Crystal & Space group & Functional & Bulk modulus K [GPa] \\
\hline
monoclinic La$_{4}$Sb$_{2}$AsS & #10 & r2SCAN+rVV10 & 66 \\